Within a mean-field microkinetic model on RPBE//rev-vdW-DF2 (worse than guessing on published processes), thermal ALD of molybdenum on Mo(110) with Mo(CH₂CHCHCH₂)₃ as the precursor, followed by O₃ and then H₂ (doses: 10 Pa for 2 s then 100 Pa for 10 s then 100 Pa for 10 s, with 5 s purges) (remark: this model missed its lab check; depends on steps whose barriers are unknown; the precursor already loosens a ligand as it lands; the model has no sink for the precursor's carbon, so any that stays limits growth; saturation is unsure, as dense layers rebuild the surface; no growth of Mo, with solid Mo4O11 favoured; that may be false, as this functional puts deposition too far uphill) is found to have a net Mo growth per cycle (100 °C) of 0.00 atoms/nm².
thermal ALD of Mo₃Si on Si-terminated Mo₃Si(110) using MoCl₅, Si₂Cl₆ and H₂ in sequence (doses: 10 Pa for 2 s then 100 Pa for 10 s then 100 Pa for 10 s, with 5 s purges) was studied in a mean-field microkinetic model on RPBE//rev-vdW-DF2 (worse than guessing on published processes) (remark: this model missed its lab check; some by-products' volatility is assumed; etching; that may be false, as this functional puts deposition too far uphill), where its net Mo growth per cycle (200 °C) equals -1.1 atoms/nm² and its net Si growth per cycle (200 °C) equals -0.37 atoms/nm².
Within a mean-field microkinetic model on r2SCAN+rVV10//rev-vdW-DF2 (worse than guessing on published processes), thermal ALD, film: MoSi₂, starting surface: tetragonal MoSi₂(112), Si-terminated, pulse sequence: Mo(C₆H₆)₂, SiH₃Cl (doses: 10 Pa for 2 s then 100 Pa for 10 s, with 5 s purges) (remark: this model missed its lab check; the model has no sink for the precursor's carbon, so any that stays limits growth; some by-products' volatility is assumed; saturation is unsure, as dense layers rebuild the surface; no growth of MoSi2, with solid SiC favoured; that may be false, as this functional puts deposition too far uphill; not yet steady; the lack of growth may be false, as a ligand can't leave in the model) is found to have a net Mo growth per cycle (300 °C) of 0.021 atoms/nm² and a net Si growth per cycle (300 °C) of 0.043 atoms/nm².